Computed values

SrAu2ZnGa in I-4m2, Cd substituting for Ga, 1 in 5; HSE06; density of states within about 0.4 eV of the Fermi level 0.399 states/eV per atom
CoAl7 in P2/m; WC; density of states within about 0.4 eV of the Fermi level 0.465 states/eV per atom
trigonal Ga5InN5Sb in P3m1, C replacing N (CN) (site 3 of 5), 1 out of 15; HSE06; density of states within about 0.4 eV of the Fermi level 0.102 states/eV per atom
orthorhombic Ge3Pb3Sn2 in Fmm2; PBEsol; density of states within about 0.4 eV of the Fermi level 0.191 states/eV per atom
Mo3B2 in P4/mbm; HSE06; density of states within about 0.4 eV of the Fermi level 0.397 states/eV per atom
rhombohedral As2HfMg in R3m, Se replacing As (SeAs) (site 1 of 2), 1 out of 32; MS1; density of states within about 0.4 eV of the Fermi level 0.235 states/eV per atom
Cu3Sn in P63/mmc; PBEsol; density of states within about 0.4 eV of the Fermi level 0.267 states/eV per atom
trigonal AlCNbZr in P-3m1, Si replacing Al (SiAl), 1 out of 8; PBEsol; density of states within about 0.4 eV of the Fermi level 0.375 states/eV per atom
tetragonal AlZn3 in P4/mmm; AM05; density of states within about 0.4 eV of the Fermi level 0.312 states/eV per atom
tetragonal AlHfPt5 in P4/mmm, neutral Hf antisite on the Al site (HfAl), 28-atom supercell; r²SCAN+SOC; density of states within about 0.4 eV of the Fermi level 0.293 states/eV per atom
Mn2Nb Laves phase, neutral missing Nb atom (VNb), 36-atom supercell; r²SCAN; density of states within about 0.4 eV of the Fermi level 1.244 states/eV per atom
orthorhombic Ga2Sc5Si in Fmmm, neutral Sc antisite on the Ga site (ScGa), 32-atom supercell; r²SCAN; density of states within about 0.4 eV of the Fermi level 0.982 states/eV per atom
tetragonal Ga2InZr2 in P4/mbm, Si replacing Ga (SiGa), doped with 25% silicon; vdW-DF3-opt2; density of states within about 0.4 eV of the Fermi level 0.592 states/eV per atom
trigonal Au3In4Sb2 in P3m1, Zn replacing Au (ZnAu) (next to 7 In and 1 Sb), 1 out of 12; HSE06; density of states within about 0.4 eV of the Fermi level 0.294 states/eV per atom
tetragonal GaSi2Y2 in P4/mbm, neutral H at an interstitial site (H_i), 30-atom supercell; mBEEF; density of states within about 0.4 eV of the Fermi level 0.347 states/eV per atom
Heusler Co2FeGe in Fm-3m, Cd replacing Co (CdCo), 1 out of 16; PBEsol; density of states within about 0.4 eV of the Fermi level 1.039 states/eV per atom; spin polarisation near the Fermi level -63.86 %; net spin moment of the cell 41.93 μB; largest spin moment on one atom 2.816 μB